Q: What does PBEsol on HSE06 geometries give for antisite silicon on the carbon sublattice next to silicon-site vanadium in 4H-SiC (4H polytype, charge 0, spin 1/2, on the quasi-cubic site of C and the quasi-cubic site of Si, about C1 symmetry, nucleus: Si with 3 Si at 2.18 to 2.19 Å and 1 V at 2.28 Å, part of the defect, 2.28 Å from the atom with the most spin) (remark: the isotropic part lacks core polarization)?
A: The isotropic part of the ²⁹Si hyperfine tensor is 32.3 MHz and the A_dip(²⁹Si) (A∥ = A_iso + 2A_dip) is -0.09 MHz.